Relaxed structures from a DFT study of Zn on Y's site in Y2O3 (Ia-3); on the Y site with 6 O at a mean 2.28 Å

They can include metastable forms, forms that only their symmetry keeps from distorting, and reference structures, such as a clean host or a free molecule. Many lattices were held, and may come from another functional. Learned potentials proposed many of the starting structures, and made any amorphous part.

A supercell with the defect (96 O, 63 Y and 1 Zn atoms, net moment 1 μB), relaxed in HSE06:
160
Lattice="0 -10.6089 -10.6089 -10.6089 10.6089 0 10.6089 0 -10.6089" pbc="T T T"
O 6.793 -6.688 -20.176
O 9.575 -9.117 -19.834
O 1.4 -1.04 -19.711
Y 7.609 -5.301 -18.565
Y -2.293 -0.001 -18.566
Y 5.272 -2.608 -18.249
Y 0.041 2.631 -18.222
O 9.24 -6.364 -17.412
O 3.918 -4.228 -17.41
O 1.505 1.034 -17.413
O 6.351 -6.794 -17.295
O 1.041 -3.814 -17.293
O -1.039 -1.496 -17.297
O 6.795 -3.919 -16.96
O 3.765 -1.272 -17.031
O -1.443 1.371 -16.96
Y 7.968 -7.614 -15.921
Y 5.306 -5.289 -15.923
Y 2.649 -2.963 -15.945
Y -2.65 -2.303 -15.91
Y 5.293 -0.072 -15.884
Y 0.038 -0.029 -15.94
Y 2.583 2.315 -15.862
O 3.815 -6.677 -14.872
O -1.492 -3.927 -14.867
O 9.118 -3.923 -14.87
O 1.496 -1.383 -14.852
O -3.809 1.378 -14.874
O 4.253 -3.79 -14.549
O -4.26 -1.492 -14.531
O 6.343 -1.498 -14.534
O 1.019 1.482 -14.527
O -1.042 3.816 -14.534
O 3.924 -9.561 -14.433
O 6.687 -6.346 -14.431
O 1.382 -4.256 -14.436
O -1.374 -1.043 -14.434
O 3.906 1.036 -14.429
Y 5.305 -7.958 -13.611
Y -0.002 -2.656 -13.609
Y -2.309 -5.308 -13.261
Y 2.993 -5.306 -13.27
Y -3.012 -0.006 -13.254
Y 7.618 0.002 -13.256
Y -2.304 5.304 -13.266
Y 2.296 -0.007 -13.245
Y 0.005 -7.956 -12.913
Y 5.299 -2.654 -12.911
Y -5.311 -2.646 -12.903
Y -0.012 2.652 -12.904
O 1.386 -6.353 -12.091
O -3.926 -4.262 -12.1
O 6.684 -4.254 -12.106
O -6.693 -1.031 -12.109
O 3.924 -1.041 -12.096
O -1.386 1.038 -12.096
O 1.377 4.257 -12.098
O 4.256 -6.809 -11.981
O -1.046 -3.818 -11.991
O 1.042 -1.493 -11.982
O -4.276 1.486 -11.985
O 6.354 1.489 -11.991
O 4.259 3.81 -11.988
O -1.046 6.793 -11.99
O 1.504 -9.228 -11.655
O -1.487 -6.686 -11.653
O 3.812 -3.921 -11.665
O 6.797 -1.379 -11.657
O 1.484 1.381 -11.65
O -1.493 3.921 -11.657
O -3.826 -1.38 -11.643
Y 2.648 -7.635 -10.579
Y -5.306 -5.298 -10.604
Y 0.002 -5.304 -10.61
Y 5.299 -5.291 -10.629
Y -2.66 -3.001 -10.606
Y -7.949 -2.299 -10.594
Y 2.652 -2.303 -10.605
Y -10.58 0.007 -10.593
Y -5.35 -0.024 -10.555
Y -0.003 -0.003 -10.602
Y 5.31 0.001 -10.606
Y -2.652 2.289 -10.626
Y 7.964 2.303 -10.606
Y 2.652 3.002 -10.607
Y -0.001 5.305 -10.608
Y -2.645 7.613 -10.61
O 1.495 -3.923 -9.564
O -1.491 -1.38 -9.561
O 3.818 1.38 -9.567
O -3.809 3.933 -9.587
O 1.486 6.68 -9.565
O -1.477 9.231 -9.565
O -6.845 1.342 -9.397
O -6.301 -1.589 -9.313
O 1.052 -6.79 -9.225
O -4.247 -3.825 -9.223
O 4.264 -1.491 -9.228
O -1.045 1.488 -9.227
O 1.042 3.815 -9.227
O -4.259 6.797 -9.233
O -1.374 -4.259 -9.118
O 1.383 -1.044 -9.118
O -3.917 1.049 -9.134
O 6.692 1.041 -9.117
O -6.682 4.277 -9.142
O 3.923 4.26 -9.114
O -1.383 6.349 -9.116
Y -5.282 2.679 -8.397
Y -0.001 -2.653 -8.307
Y 5.309 2.654 -8.307
Y 0.019 7.965 -8.306
Y 2.305 -5.301 -7.958
Zn -7.808 -0.095 -8.025
Y -2.307 0.002 -7.956
Y 3.004 0.001 -7.956
Y -2.997 5.31 -7.964
Y 2.304 5.309 -7.956
Y -0.002 2.653 -7.608
Y -5.301 7.956 -7.607
O -3.929 -1.035 -6.784
O 1.382 1.045 -6.797
O -1.396 4.256 -6.793
O -6.685 6.346 -6.796
O -3.917 9.561 -6.795
O 1.046 -3.815 -6.688
O -1.046 -1.491 -6.688
O 4.262 1.489 -6.688
O -4.289 3.781 -6.696
O -6.175 1.727 -6.547
O 1.486 3.926 -6.351
O 3.818 -1.383 -6.35
O -1.49 1.378 -6.348
O -9.123 3.927 -6.337
O -3.815 6.671 -6.35
Y -0.008 -5.3 -5.311
Y -2.649 -2.31 -5.314
Y 0.002 -0.001 -5.306
Y 5.306 0.001 -5.305
Y 2.655 2.306 -5.307
Y -2.659 2.988 -5.304
Y -5.315 5.298 -5.304
Y -0.001 5.305 -5.305
Y -7.957 7.607 -5.303
O 1.488 -1.382 -4.264
O -3.831 1.363 -4.265
O -6.804 3.918 -4.253
O 1.044 1.492 -3.928
O -1.05 3.808 -3.925
O -6.347 6.79 -3.928
O -1.383 -1.045 -3.818
O -3.93 4.249 -3.821
O -9.23 6.35 -3.816
Y 0.001 -2.649 -2.997
Y -5.311 2.643 -3.002
Y 2.304 -0.002 -2.656
Y -7.611 5.309 -2.646
O -1.372 1.045 -1.486
O -9.573 9.128 -1.381
O -6.798 6.681 -1.052
